DFT results

At the DFT-PBE level, HfZrSi₂O₈ [Pmmm] shows a density of 5.842 g/cm³, a mean distance to the nearest neighbour of 1.910 Å, a lattice constant a of 2.983 Å, a lattice constant b of 6.507 Å, a lattice constant c of 6.646 Å and a mean distance from the Si site to its 6 nearest neighbours of 1.920 Å.
At the DFT (r2SCAN) level, NaZn₂Ge₂ [I4/mmm] shows a density of 5.276 g/cm³, a mean distance to the nearest neighbour of 2.640 Å, a lattice constant a of 4.193 Å, a lattice constant c of 10.70 Å and a mean distance from the Na site to its 16 nearest neighbours of 3.304 Å.
According to DFT-PBE, Cu₂PtNi [Cmmm] has a density of 12.35 g/cm³, a mean distance to the nearest neighbour of 2.611 Å, a lattice constant a of 5.221 Å, a lattice constant b of 7.254 Å, a lattice constant c of 2.705 Å and a mean distance from the Cu site to its 12 nearest neighbours of 2.627 Å.
At the PBE+D3(BJ) level, TiReSe₄ [P6̄m2] shows a density of 7.534 g/cm³, a mean distance to the nearest neighbour of 2.533 Å, a lattice constant a of 3.393 Å, a lattice constant c of 12.15 Å and a mean distance from the Ti site to its 6 nearest neighbours of 2.545 Å.
At the DFT-PBE level, Ca₂ZrTiO₆ [Fm3̄m] shows a density of 4.059 g/cm³, a mean distance to the nearest neighbour of 2.137 Å, a lattice constant a of 8.020 Å and a mean distance from the Ca site to its 12 nearest neighbours of 2.836 Å.
According to DFT-PBEsol, Mn₃WSb₄ [P2/m] has a density of 9.153 g/cm³, a mean distance to the nearest neighbour of 2.666 Å, a lattice constant a of 5.403 Å, a lattice constant b of 3.745 Å, a lattice constant c of 7.494 Å and a β of the conventional cell of 90.19 °.
According to DFT-PBE, AlGaP2 [F-43m] has a density of 3.154 g/cm³, a mean distance to the nearest neighbour of 2.383 Å and a lattice constant a of 11.02 Å.
According to DFT-PBEsol, Sc₂AlBi₃ [P6̄m2] has a density of 7.746 g/cm³, a mean distance to the nearest neighbour of 2.964 Å, a lattice constant a of 4.275 Å, a lattice constant c of 10.07 Å and a mean distance from the Bi site to its 6 nearest neighbours of 2.986 Å.
At the DFT (r2SCAN) level, CO₂ [C222₁] shows a density of 3.111 g/cm³, a mean distance to the nearest neighbour of 1.379 Å, a lattice constant a of 3.881 Å, a lattice constant b of 7.147 Å, a lattice constant c of 6.775 Å and a mean distance from the C site to its 4 nearest neighbours of 1.387 Å. When CO2 (solid, Pa-3) is measured, the density is 1.56 g/cm³ (solid).
At the DFT (LDA) level, Cd₃ZnO₄ [Cm] shows a density of 6.667 g/cm³, a mean distance to the nearest neighbour of 2.052 Å, a lattice constant a of 11.52 Å, a lattice constant b of 3.412 Å, a lattice constant c of 5.999 Å and a β of the conventional cell of 99.61 °.
According to DFT-PBE, C15 HfCo₂ [Fd3̄m] (ε_[001] = +1%, uniaxial) has a density of 11.98 g/cm³, a mean distance to the nearest neighbour of 2.570 Å, a shortest distance from Hf to its first shell of neighbours of 2.852 Å, a longest distance from Hf to its first shell of neighbours of 2.988 Å and a mean transverse strain of -0.311 %.
According to DFT-PBEsol, Zn₂SeTe [P4̄m2] has a density of 5.596 g/cm³, a mean distance to the nearest neighbour of 2.505 Å, a lattice constant a of 4.142 Å, a lattice constant c of 5.835 Å and a mean distance from the Zn site to its 4 nearest neighbours of 2.535 Å.